| formula | space group | case | functional | remark | E_f [eV] |
|---|---|---|---|---|---|
| orthorhombic Zn5Mg3O8 | Imm2, orthorhombic | neutral Zn-on-Mg antisite (Zn(Mg)) (site 2 of 3), 32-atom host supercell, chemical potentials taken from the elemental phases | GGA-PBE | - | 2.47 |
| monoclinic Ag2CO3 | P21/m, monoclinic | neutral native Ag interstitial (Ag(i)), 36-atom host supercell, chemical potentials taken from the elemental phases | GGA-PBE | doubtful: it includes the strain energy of another functional's geometry | 3.12 |
| ScInO3 | R32 | neutral In vacancy, 40-atom cell, from the pure elements | DFT-LDA | doubtful: it includes the strain energy of another functional's geometry | 8.68 |
| KReO4 | C2/c | neutral H interstitial, 24-atom cell, from the pure elements | GGA-PBEsol | - | 0.91 |
| InGaN2 | P3m1 | neutral N vacancy (site 2 of 6), 36-atom cell, from the pure elements | MACE-MPA-0 (machine-learned potential) | - | 1.20 |
| trigonal MoTaSe2Te2 | P3m1, trigonal | neutral Te-on-Se antisite (Te(Se)) (next to 3 Mo), 24-atom host supercell, chemical potentials taken from the elemental phases | PET-OMat-S (machine-learned potential) | doubtful: it includes the strain energy of another functional's geometry | 0.49 |
| RhCoAl2 | P4/mmm | neutral Co vacancy, 32-atom cell, from the pure elements | GGA-PBEsol | - | 1.13 |
| 9R-ZnS | R3m, rhombohedral | neutral S monovacancy (V(S)) (site 1 of 3), supercell size: 24 atoms, chemical potential limit: S-rich | GGA-PBE | - | 3.56 |
| open-framework Si (Si24) | Cmcm | neutral Si interstitial, 36-atom cell, from the pure elements | GGA-PBE | doubtful | 2.39 |
| orthorhombic GaAs | Cmc21, orthorhombic | neutral Ga monovacancy (V(Ga)), +1% biaxial (10-10) strain, 32-atom supercell, As-rich conditions | GGA-PBE | doubtful: it includes the strain energy of another functional's geometry | 2.07 |
| trigonal Sn3N4 | P31c, trigonal | neutral Sn monovacancy (V(Sn)) (site 1 of 2), supercell size: 28 atoms, chemical potential limit: N-rich | r²SCAN | doubtful: it includes the strain energy of another functional's geometry | 8.73 |
| hcp Ag | P63/mmc, hexagonal | neutral native Ag interstitial (Ag(i)), 36-atom host supercell, chemical potentials taken from the elemental phases | MACE-MPA-0 (machine-learned potential) | - | 3.17 |